First-principles data

compound	symmetry	case	theory	longest O–neighbour distance in the first coordination sphere [Å]	strain along the (010) plane normal [%]
Hf$_2$SnSiO$_8$	P$\bar{1}$, No. 2	biaxially strained by -1% in the (010) plane	DFT (PBEsol)	2.126	0.807